Calculated properties

PET-OMat-S+D3(BJ) (machine-learned potential) predicts that tetragonal Cs2AgAuCl2Br4 in I4/mmm, no. 139 has a cell volume per atom of 32.5 Å³/atom.